crystal	system	theory	average in-plane Young's modulus of the sheet [N/m]
tin(IV) sulfide	ultrathin sheet	PBE+D3(BJ)	69.63
germanium monoselenide	ultrathin sheet	SevenNet-0 (machine-learned potential)	53.21
Sb2Te3	sheet	MACE-MPA-0 (machine-learned potential)	42.80
ZnS	sheet	PBE	44.41
MoSeTe	ultrathin sheet	PET-OMat-S (machine-learned potential)	64.29
indium monosulfide	ultrathin sheet	PBEsol	57.77
Mo₂S₃Se	ultrathin sheet	PBEsol	128.6
HfSSe	ultrathin sheet	PBE	77.55
SnSSe	ultrathin sheet	PBEsol	65.45
InTe	sheet	PBE+D4	44.17
WMoSe₄	ultrathin sheet	PBE+U	106.0
tantalum(IV) sulfide	ultrathin sheet	PET-OMat-S (machine-learned potential)	87.42